Simulation summary

| Compound | Space group | Method | Surface formation energy [J/m^2] |
|---|---|---|---|
| orthorhombic Sc2Mn3Co (001) surface | Cmcm | r2SCAN | 1.93 |
| monoclinic Ca2Mg(BO3)2 (11-2) surface | C2/m | r2SCAN | 0.67 |